## Zr at the Al Σ3 (111)[1-10] symmetric tilt GB (fcc), A = 0.83 nm² per solute
RPBE results
remark: the same calculation in r2SCAN missed its lab check; may depend on the cell's size
segregation energy from a substitutional site in bulk Al (negative if bound) (most stable site): -0.12 eV